Simulation summary

According to rev-vdW-DF2, RhF6* → RhF5* + F* on Rh(111) precovered with 9.9 F/nm² (surface cell area 1.01 nm²) (remark: this method missed its lab check on clean surfaces' barriers; it binds differently on the clean surface) has a coverage-induced shift of the transition-state energy from its clean-surface value, both relative to the gas phase of 2.54 eV. At the r2SCAN+rVV10//rev-vdW-DF2 level, the transfer of one hydrogen atom from CH3OH* to the surface, leaving CH2OH*, on Ru(0001) initially covered with 1.3 Cp rings/nm² (surface cell area 1.59 nm²) (remark: the same calculation in rev-vdW-DF2 missed its lab check on clean surfaces' barriers; the clean surface's cell may differ in width) shows a coverage-induced shift of the transition-state energy from its clean-surface value, both relative to the gas phase of 0.12 eV. According to optB88-vdW//rev-vdW-DF2, the reaction Ir(CH2CHCHCH2)(Cp)* → Ir(CH2CHCHCH2)* + (Cp)* on Ir(211) precovered with 7.7 CO per nm² (1.82 nm² cell) (remark: the same calculation in rev-vdW-DF2 missed its lab check on clean surfaces' barriers; the barrier may be too high, as the path starts above the reactants' lowest state; the clean surface was searched harder than the layer; DFT didn't follow the whole path; the clean surface's value is doubtful; it binds differently on the clean surface) has a coverage-induced shift of the transition-state energy from its clean-surface value, both relative to the gas phase of 3.45 eV. At the r2SCAN+rVV10//rev-vdW-DF2 level, the reaction Ni(dmap)2* → Ni(dmap)* + dmap* on Ni/Si-terminated NiSi(111) precovered with 2.6 H per nm² (1.54 nm² cell, dmap: 1-dimethylamino-2-propoxide) (remark: the same calculation in rev-vdW-DF2 missed its lab check on clean surfaces' barriers; the clean surface was searched harder than the layer) shows a coverage-induced shift of the transition-state energy from its clean-surface value, both relative to the gas phase of 0.89 eV. According to optB88-vdW//rev-vdW-DF2, SiH3N(CH3)2* → N(CH3)2* + SiH3* on Cl-precovered, Si-terminated NbSi2(10-12) (9.1 Cl/nm²) (surface cell area 1.53 nm²) (remark: the same calculation in rev-vdW-DF2 missed its lab check on clean surfaces' barriers; the layer has a lower arrangement that the search missed; the surface itself rearranges; the layer rearranges into a higher form than its reference, and a lower one may exist; the search may have missed a lower arrangement of the layer; may include a further rebuilding of the surface; it binds differently on the clean surface) has a coverage-induced shift of the transition-state energy from its clean-surface value, both relative to the gas phase of 2.08 eV. At the r2SCAN+rVV10//rev-vdW-DF2 level, Ta(CH3)3Cl2(ads) → Ta(CH3)3Cl(ads) + Cl(ads) on Al3Ta(110) (Al termination, Al precoverage 17.2 nm⁻²) (surface cell area 1.4 nm²) (remark: the same calculation in rev-vdW-DF2 missed its lab check on clean surfaces' barriers; it binds differently on the clean surface) shows a coverage-induced shift of the transition-state energy from its clean-surface value, both relative to the gas phase of 0.10 eV. At the RPBE//rev-vdW-DF2 level, the elementary step SiH2Cl2* → SiH2Cl* + Cl* on the EtCp-precovered (3.4 per nm²) Si-terminated CoSi2(111) surface (surface cell area 1.49 nm²) (remark: the layer has a lower arrangement that the search missed; the clean surface was searched harder than the layer; only an estimate, as no saddle converged; the clean surface's cell may differ in width) shows a coverage-induced shift of the transition-state energy from its clean-surface value, both relative to the gas phase of 1.67 eV. According to RPBE//rev-vdW-DF2, the reaction Mo(CH2CHCHCH2)3* → Mo(CH2CHCHCH2)2(CH2CHCCH2)* + H* on Mo(110) precovered with 9.1 CO per nm² (1.75 nm² cell) (remark: it binds differently on the clean surface) has a coverage-induced shift of the transition-state energy from its clean-surface value, both relative to the gas phase of 6.01 eV.